DFT results

HfO2:N,H in the polar Pca21 orthorhombic phase, 3.12% N and 3.12% H anion-site substitution, variable-cell relaxation to zero stress, Hf32O60N2H2 supercell | r²SCAN+rVV10 | mean Born dynamical charge of Hf: 5.16 e | mean Born dynamical charge of O: -2.61 e | mean Born dynamical charge of N: -3.19 e | mean Born dynamical charge of H: -1.04 e
polar orthorhombic (Pca21) Hf0.5Zr0.5O2 with C on 1.56% of the anion sites and compensating vacancies on 1.56% of the O sites, stress-free, one quasi-random Hf16Zr16CO62 cell | r²SCAN+rVV10 | mean Born dynamical charge of Hf: 5.25 e | mean Born dynamical charge of Zr: 5.28 e | mean Born dynamical charge of O: -2.66 e | mean Born dynamical charge of C: -3.48 e